Simulation summary

orthorhombic Pb2CdSnTe4 in Cmme by AM05 (remark: doubtful: it includes the strain energy of another functional's geometry) => enthalpy of formation -0.33 eV atom⁻¹